[hybrid DFT (HSE06)] PtTe, thin (101)-oriented layer, approximately 14 Å thick, with O on the outermost Te sites: ionization potential = 5.7 eV
[rVV10] orthorhombic silicon diarsenide, two-dimensional structure, N = 3 layers: ionization potential = 5.0 eV
[HSE12] aluminum antimonide [Cmcm]: near-Fermi-level density of states (DOS, window half-width ≈ 0.4 eV) = 0.244 states/eV per atom
[DFT-PBEsol] Ga2Al2Sb3P [Pm]: mixing enthalpy with respect to R3m GaAlSb2 and R3m GaAlP2 = 41.24 meV atom⁻¹
[DSH] ScAgH4Cr2O10 [P-1], Nb_Cr center, 1/6 substitution: calculated HOMO-LUMO energy gap ΔE_HL = 2.951 eV, total magnetization of the cell = 1 μB, largest atomic spin magnetic moment = 0.608 μB
[DFT-PBEsol] SrCaCu4O4 [I-4m2]: hole eff. mass (directional harmonic avg.) = 0.617 mₑ, mixing enthalpy with respect to I41/amd SrCu2O2 and I41/amd CaCu2O2 = 5.977 meV atom⁻¹
[hybrid DFT (HSE06)] Au5Ag6Zn (001) [Immm], 12.0 Å thick layer: work function φ = 4.5 eV
[vdW-DF2] LaCoPoO6 [P312], (11-20) surface, 10.4 Å film: conduction band minimum below the vacuum level = 5.6 eV